Within r²SCAN+rVV10, C$_{20}$H$_{32}$Cl$_9$In$_3$P$_4$ (space group P1, No. 1) is found to have a B/G ratio of 2.13, a compressional wave velocity of 2.97 km s⁻¹, a transverse speed of sound of 1.60 km s⁻¹, an average sound velocity of 1.78 km s⁻¹, a Debye temperature of 222 K and a glass limit of κ$_{lat}$ of 0.60 W/(m K).
Within r2SCAN, Ni3Ge2S2 (space group R-3m) (remark: metallic, and in good metals electrons carry most of the heat) is found to have a B/G ratio of 2.25, a compressional wave velocity of 4.78 km s⁻¹, a transverse speed of sound of 2.53 km s⁻¹, an average sound velocity of 2.82 km s⁻¹, a Debye temperature of 345 K and a glass limit of κ$_{lat}$ of 0.92 W/(m K).
Within r2SCAN, Ga$_6$V$_2$Hf$_3$ (space group Pmmn, No. 59) (remark: metallic, and in good metals electrons carry most of the heat) is found to have a B/G ratio of 1.44, a compressional wave velocity of 4.99 km s⁻¹, a transverse speed of sound of 2.99 km s⁻¹, an average sound velocity of 3.31 km s⁻¹, a Debye temperature of 386 K and a glass limit of κ$_{lat}$ of 0.93 W/(m K).
Within r2SCAN, ScYLa$_2$ (space group C2/m, No. 12) (remark: metallic, and in good metals electrons carry most of the heat) is found to have a B/G ratio of 1.56, a compressional wave velocity of 3.40 km s⁻¹, a transverse speed of sound of 2.00 km s⁻¹, an average sound velocity of 2.22 km s⁻¹, a Debye temperature of 207 K and a glass limit of κ$_{lat}$ of 0.41 W/(m K).
AuHf$_3$N (space group Cmcm, No. 63) was studied in r2SCAN (remark: metallic, and in good metals electrons carry most of the heat), where its B/G ratio equals 1.97, its compressional wave velocity equals 4.58 km s⁻¹, its transverse speed of sound equals 2.52 km s⁻¹, its average sound velocity equals 2.80 km s⁻¹, its Debye temperature equals 326 K and its glass limit of κ$_{lat}$ equals 0.81 W/(m K).
La2Pd6BAs (space group R-3m) was studied in r2SCAN (remark: metallic, and in good metals electrons carry most of the heat), where its B/G ratio equals 3.10, its compressional wave velocity equals 4.41 km s⁻¹, its transverse speed of sound equals 2.09 km s⁻¹, its average sound velocity equals 2.36 km s⁻¹, its Debye temperature equals 265 K and its glass limit of κ$_{lat}$ equals 0.68 W/(m K).
Within r2SCAN, Cs$_3$GdP$_2$O$_8$ (space group P2$_1$, No. 4) is found to have a B/G ratio of 2.41, a compressional wave velocity of 3.69 km s⁻¹, a transverse speed of sound of 1.90 km s⁻¹, an average sound velocity of 2.13 km s⁻¹, a Debye temperature of 236 K and a glass limit of κ$_{lat}$ of 0.58 W/(m K).
Within r2SCAN, W4Mo (space group I4/m) (remark: metallic, and in good metals electrons carry most of the heat) is found to have a B/G ratio of 2.03, a compressional wave velocity of 5.44 km s⁻¹, a transverse speed of sound of 2.97 km s⁻¹, an average sound velocity of 3.31 km s⁻¹, a Debye temperature of 392 K and a glass limit of κ$_{lat}$ of 1.0 W/(m K).
MgFe2(PO4)2(OH)2·8H2O (space group P-1) was studied in r²SCAN+U, where its B/G ratio equals 1.77, its compressional wave velocity equals 6.32 km s⁻¹, its transverse speed of sound equals 3.59 km s⁻¹, its average sound velocity equals 3.99 km s⁻¹, its Debye temperature equals 581 K and its glass limit of κ$_{lat}$ equals 1.8 W/(m K).
C$_{12}$H$_{28}$Br$_{12}$Cu$_6$N$_4$Pb (space group R$\bar{3}$, No. 148) was studied in r²SCAN+rVV10, where its B/G ratio equals 2.85, its compressional wave velocity equals 3.05 km s⁻¹, its transverse speed of sound equals 1.49 km s⁻¹, its average sound velocity equals 1.68 km s⁻¹, its Debye temperature equals 213 K and its glass limit of κ$_{lat}$ equals 0.61 W/(m K).
Ta$_7$AlN$_8$ (space group Fm$\bar{3}$m, No. 225) was studied in r2SCAN (remark: metallic, and in good metals electrons carry most of the heat), where its B/G ratio equals 2.62, its compressional wave velocity equals 6.02 km s⁻¹, its transverse speed of sound equals 3.02 km s⁻¹, its average sound velocity equals 3.39 km s⁻¹, its Debye temperature equals 463 K and its glass limit of κ$_{lat}$ equals 1.4 W/(m K).
Within r2SCAN, Sn$_2$Ni$_3$Zr$_2$ (space group R3m, No. 160) (remark: metallic, and in good metals electrons carry most of the heat) is found to have a B/G ratio of 2.53, a compressional wave velocity of 5.09 km s⁻¹, a transverse speed of sound of 2.59 km s⁻¹, an average sound velocity of 2.90 km s⁻¹, a Debye temperature of 336 K and a glass limit of κ$_{lat}$ of 0.86 W/(m K).
SnGa$_3$In$_4$Ba$_2$ (space group P$\bar{4}$m2, No. 115) was studied in r2SCAN (remark: metallic, and in good metals electrons carry most of the heat), where its B/G ratio equals 1.99, its compressional wave velocity equals 3.40 km s⁻¹, its transverse speed of sound equals 1.87 km s⁻¹, its average sound velocity equals 2.08 km s⁻¹, its Debye temperature equals 205 K and its glass limit of κ$_{lat}$ equals 0.44 W/(m K).
AgScSn2Te4 (space group P2/m) was studied in r²SCAN+rVV10, where its B/G ratio equals 2.11, its compressional wave velocity equals 3.66 km s⁻¹, its transverse speed of sound equals 1.98 km s⁻¹, its average sound velocity equals 2.21 km s⁻¹, its Debye temperature equals 214 K and its glass limit of κ$_{lat}$ equals 0.45 W/(m K).
VPO$_4$ (space group Pnma, No. 62) was studied in r²SCAN+U, where its B/G ratio equals 1.20, its compressional wave velocity equals 6.35 km s⁻¹, its transverse speed of sound equals 3.99 km s⁻¹, its average sound velocity equals 4.39 km s⁻¹, its Debye temperature equals 576 K and its glass limit of κ$_{lat}$ equals 1.5 W/(m K).
Within r2SCAN, Ga$_4$InPt$_3$Ba$_2$ (space group P$\bar{4}$m2, No. 115) (remark: metallic, and in good metals electrons carry most of the heat) is found to have a B/G ratio of 4.03, a compressional wave velocity of 3.40 km s⁻¹, a transverse speed of sound of 1.47 km s⁻¹, an average sound velocity of 1.66 km s⁻¹, a Debye temperature of 177 K and a glass limit of κ$_{lat}$ of 0.45 W/(m K).
Within r2SCAN, RhNi$_2$Co$_2$ (space group C2/m, No. 12) (remark: metallic, and in good metals electrons carry most of the heat) is found to have a B/G ratio of 2.36, a compressional wave velocity of 5.99 km s⁻¹, a transverse speed of sound of 3.12 km s⁻¹, an average sound velocity of 3.49 km s⁻¹, a Debye temperature of 461 K and a glass limit of κ$_{lat}$ of 1.3 W/(m K).
Eu$_2$LiGe$_3$ (space group Pnnm, No. 58) was studied in r2SCAN (remark: metallic, and in good metals electrons carry most of the heat), where its B/G ratio equals 1.41, its compressional wave velocity equals 3.86 km s⁻¹, its transverse speed of sound equals 2.33 km s⁻¹, its average sound velocity equals 2.58 km s⁻¹, its Debye temperature equals 268 K and its glass limit of κ$_{lat}$ equals 0.58 W/(m K).
Within r2SCAN, Mg2Zn3Sn (space group P63/mmc) (remark: metallic, and in good metals electrons carry most of the heat) is found to have a B/G ratio of 2.08, a compressional wave velocity of 4.21 km s⁻¹, a transverse speed of sound of 2.28 km s⁻¹, an average sound velocity of 2.54 km s⁻¹, a Debye temperature of 282 K and a glass limit of κ$_{lat}$ of 0.68 W/(m K).
zinc-blende CuCl was studied in r2SCAN, where its B/G ratio equals 6.14, its compressional wave velocity equals 4.02 km s⁻¹, its transverse speed of sound equals 1.47 km s⁻¹, its average sound velocity equals 1.67 km s⁻¹, its Debye temperature equals 186 K and its glass limit of κ$_{lat}$ equals 0.54 W/(m K). When it is measured, the longitudinal speed of sound is 3.512 km/s (zincblende, Hill average from single-crystal stiffnesses, ultrasonic pulse), the transverse speed of sound is 1.456 km/s (zincblende, Hill average from single-crystal stiffnesses, ultrasonic pulse) and the Debye temperature is 240 K (sphalerite, 300 K).
Within r2SCAN, In$_6$Cu$_4$Y (space group I$\bar{4}$2m, No. 121) (remark: metallic, and in good metals electrons carry most of the heat) is found to have a B/G ratio of 2.27, a compressional wave velocity of 4.01 km s⁻¹, a transverse speed of sound of 2.11 km s⁻¹, an average sound velocity of 2.36 km s⁻¹, a Debye temperature of 259 K and a glass limit of κ$_{lat}$ of 0.62 W/(m K).
Ag$_4$TeO$_5$ (space group C2/c, No. 15) was studied in r2SCAN, where its B/G ratio equals 5.23, its compressional wave velocity equals 3.28 km s⁻¹, its transverse speed of sound equals 1.28 km s⁻¹, its average sound velocity equals 1.45 km s⁻¹, its Debye temperature equals 181 K and its glass limit of κ$_{lat}$ equals 0.57 W/(m K).
Within r2SCAN, Bi2O2(BO3) (space group Cmc21) (remark: metallic, and in good metals electrons carry most of the heat) is found to have a B/G ratio of 1.86, a compressional wave velocity of 4.18 km s⁻¹, a transverse speed of sound of 2.34 km s⁻¹, an average sound velocity of 2.60 km s⁻¹, a Debye temperature of 331 K and a glass limit of κ$_{lat}$ of 0.90 W/(m K).
Within r2SCAN, Ti6MnBi2 (space group P-62m) (remark: metallic, and in good metals electrons carry most of the heat) is found to have a B/G ratio of 1.92, a compressional wave velocity of 4.69 km s⁻¹, a transverse speed of sound of 2.60 km s⁻¹, an average sound velocity of 2.90 km s⁻¹, a Debye temperature of 325 K and a glass limit of κ$_{lat}$ of 0.78 W/(m K).